{"compound": "Al4BSb3As2", "space_group": "Cm", "method": "r2SCAN meta-GGA", "remark": "doubtful: it includes the strain energy of another functional's geometry", "mixing energy relative to Al4BSb5 and Al4BAs5 in the Imm2 structure [meV/atom]": 4.134}